Ag2HgGeSe4 in Pmn2_1 (+2% biaxial strain in the (001) plane) was studied in PBEsol, where its volume equals 26.4 Å³/atom.
C8H18N2Se4 in C2/m was studied in SevenNet-0+D3(BJ) (machine-learned potential) (remark: doubtful: it relaxed to a cell whose proportions differ from the given one's by over 8%), where its shear modulus (Hill average) equals 4.49 GPa, its Young's modulus (Hill average) equals 12.06 GPa and its Poisson's ratio (Hill average) equals 0.342.
Within PET-OMAD-S (machine-learned potential), ordered W0.0625Mo0.9375 in Pm-3m is found to have a bulk modulus of 261 GPa.
sodium hexafluorotitanate (Na2TiF6) in P-31m (on the lattice of Ag2TiF6) was studied in DD-PBE0, where its theoretical band gap equals 10.44 eV.